Computed values

At the r2SCAN on r2SCAN+rVV10 geometries level, a surface Ru atom (bonded to H and 9 Ru; level with the adsorbate-free surface's top heavy atom; one of 6 alike) beside reacted GeH4 (split into GeH (on Ru) and 3 × H (on Ru)) on Ru(0001) (clean surface) (0.99 nm⁻² coverage) (remark: other products may be lower) shows an initial-state Bader charge of Ru (no core hole) of 0.02 e and a net Bader charge of the core-ionized ruthenium atom, core-hole charge included of -0.26 e.